When Al(N(CH3)2)Cp adsorbed on Al/Co-terminated CoAl(110) is calculated with rev-vdW-DF2, the minimum bond length from adsorbed-species aluminum to surface cobalt is 2.39 Å, the minimum Al(ads)-Al(surf) bond distance is 2.55 Å, the minimum bond length from adsorbed-species carbon to surface cobalt is 2.07 Å, the minimum bond length from adsorbed-species carbon to surface aluminum is 2.29 Å, the intra-adsorbate Al–N bond length is 1.81 Å and the intra-adsorbate C–N bond length is 1.45 Å.